{"compound": "SiO2(101) surface (α-cristobalite) bearing 4.9 OH/nm² as single silanols", "system": "reaction O-GaMe2* + NH3 → O-GaMe(NH2)* + CH4 (co-reactant's ligand exchange; following O-H* + GaMe3 → O-GaMe2* + CH4; the grafted Ga is bonded to one O and one OH of the surface), 1.63 nm² surface cell", "method": "r2SCAN+rVV10", "lower bound on the transition state's imaginary frequency [cm-1]": 694}
{"compound": "amorphous Ta2O5 with 4.7 OH per nm²", "system": "reaction O-H* + Ru(dmpd)2 → O-Ru(dmpd)* + Hdmpd (Ru(dmpd)2 = bis(2,4-dimethylpentadienyl)ruthenium), 1.27 nm² cell", "method": "r2SCAN+rVV10", "remark": "one patch of a glass that a learned potential made; the slab has a lower form", "lower bound on the transition state's imaginary frequency [cm-1]": 1191, "zero-point correction to the transition-state energy (relative to the separated reactants) [eV]": -0.08}
{"compound": "Si(001)-(2×1):Cl", "system": "reaction GeCl2(g) + Cl* → GeCl3* (insertion in a surface bond) at a surface Ge atom next to Si, 2.36 nm² supercell", "method": "r2SCAN+rVV10", "remark": "so low a frequency is only rough", "lower bound on the transition state's imaginary frequency [cm-1]": 106}
{"compound": "Ge(111):H (1 H per top Ge)", "system": "etch step (*Ge)SiHF2 + H2O(g) → *GeH + SiHF2(OH)(g) (H2O breaking the last Si-Ge back bond), 1.25 nm² surface cell", "method": "r2SCAN+rVV10", "remark": "so low a frequency is only rough", "lower bound on the transition state's imaginary frequency [cm-1]": 159}
{"compound": "clean MgO(100) surface", "system": "etch step SF4(g) → F (on 1 Mg) + SF3 (on 2 Mg and 1 O) (SF4 breaking its S-F bond), 1.41 nm² surface cell", "method": "r2SCAN+rVV10", "remark": "the saddle covers only a later part of the step; so low a frequency is only rough", "lower bound on the transition state's imaginary frequency [cm-1]": 131}
{"compound": "β-Si3N4(0001) terminated with 6.0 NH2 and 6.0 NH groups per nm²", "system": "reaction N-Hf(NMe2)3* + NH3 + NH3 → N-Hf(NH2)(NMe2)2* + HNMe2 + NH3 (co-reactant's ligand exchange; following N-H* + Hf(NMe2)4 → N-Hf(NMe2)3* + HNMe2; the grafted Hf is bonded to one NH and one NH2 of the surface), 1.50 nm² surface cell", "method": "r2SCAN+rVV10", "lower bound on the transition state's imaginary frequency [cm-1]": 1067}
{"compound": "Cu2O(100) with 5.6×10¹⁴ cm⁻² bridging OH (copper native oxide model)", "system": "reaction C4H9S* + H2O → BuSH + OH* at a full inhibitor layer of butanethiol (bound by BuSH + OH* → C4H9S* + H2O; 5.6 per nm²), 1.43 nm² supercell", "method": "r2SCAN+rVV10", "lower bound on the transition state's imaginary frequency [cm-1]": 646, "zero-point correction to the transition-state energy (relative to the separated reactants) [eV]": -0.06}
{"compound": "amorphous HfO2 with 6.7×10¹⁴ OH/cm²", "system": "reaction Ta(NMe2)5 → Ta(NMe2)4* + NMe2* (with one of the surface's OH pulled off it and onto the Ta, so that the unit has no bond to the surface; Ta(NMe2)5 = pentakis(dimethylamido)tantalum), 1.19 nm² supercell", "method": "r2SCAN+rVV10", "remark": "one patch of a glass that a learned potential made", "lower bound on the transition state's imaginary frequency [cm-1]": 70}
{"compound": "otherwise H-covered Si(001)-2×1", "system": "reaction Si2Cl6(g) → Si2Cl5* + Cl* (dissociative adsorption) at the two atoms of one dimer (bare Si and bare Si), 2.36 nm² cell", "method": "r2SCAN+rVV10", "remark": "so low a frequency is only rough", "lower bound on the transition state's imaginary frequency [cm-1]": 46}
{"compound": "TiN(111) surface with a full O monolayer at bulk-continuation N sites, one in three O present as O-H", "system": "reaction O-H* + hexyne → O-(hexyne·H)* (hexyne = 3-hexyne), 0.93 nm² supercell", "method": "r2SCAN+rVV10", "remark": "its electronic state is in doubt", "lower bound on the transition state's imaginary frequency [cm-1]": 164, "zero-point correction to the transition-state energy (relative to the separated reactants) [eV]": -0.10}
{"compound": "a-InGaZnO4 surface, OH coverage 6.9 nm⁻²", "system": "reaction O-AlMe2* + H2O → O-AlMe(OH)* + CH4 (co-reactant's ligand exchange; following O-H* + AlMe3 → O-AlMe2* + CH4; the grafted Al is bonded to one O and one OH of the surface), 1.16 nm² surface cell", "method": "r2SCAN+rVV10", "remark": "one patch of a glass that a learned potential made; other bonds change too", "lower bound on the transition state's imaginary frequency [cm-1]": 989}
{"compound": "(OH + H)/GaN(10-10) (1 OH per top Ga site, 1 H per top N site)", "system": "etch step *Ga + *OH + HF(g) → *Ga-F + H2O(g) (HF turning OH into H2O), 0.99 nm² surface cell", "method": "r2SCAN+rVV10", "remark": "so low a frequency is only rough", "lower bound on the transition state's imaginary frequency [cm-1]": 161}
{"compound": "bare W(110)", "system": "reaction CoCp2 → C10H9Co* + H* (by C-H scission; CoCp2 = bis(cyclopentadienyl)cobalt), 1.13 nm² cell", "method": "r2SCAN+rVV10", "lower bound on the transition state's imaginary frequency [cm-1]": 601, "zero-point correction to the transition-state energy (relative to the separated reactants) [eV]": -0.17}
{"compound": "clean (101) surface of TiO2 (anatase, I4_1/amd)", "system": "etch step COF2(g) → COF (on 1 O and 1 Ti) + F (on 1 Ti) (COF2 breaking its C-F bond), 1.16 nm² surface cell", "method": "r2SCAN+rVV10", "remark": "the saddle covers only a later part of the step; so low a frequency is only rough", "lower bound on the transition state's imaginary frequency [cm-1]": 120}
{"compound": "Ru (0001), bare", "system": "reaction Ru(PhEt)(Et-chd) → Ru(PhEt)* + Et-chd* (Ru(PhEt)(Et-chd) = (1-ethyl-1,4-cyclohexadiene)(ethylbenzene)ruthenium), 1.01 nm² supercell", "method": "r2SCAN+rVV10", "lower bound on the transition state's imaginary frequency [cm-1]": 103, "zero-point correction to the transition-state energy (relative to the separated reactants) [eV]": -0.16}
{"compound": "(3 NH2 + 1 NH3) per 4 top Al atoms on AlN(0001)", "system": "reaction NH2* + BuPO3H2 → O2P(OH)Bu* + NH3 (BuPO3H2 = butylphosphonic acid), 1.00 nm² supercell", "method": "r2SCAN+rVV10", "remark": "the polar slab has an unscreened field", "lower bound on the transition state's imaginary frequency [cm-1]": 39}
{"compound": "bare Mo(110)", "system": "reaction SiMe3(NEt2) → SiMe3* + NEt2* (SiMe3(NEt2) = (diethylamino)trimethylsilane), 1.12 nm² cell", "method": "r2SCAN+rVV10", "lower bound on the transition state's imaginary frequency [cm-1]": 79}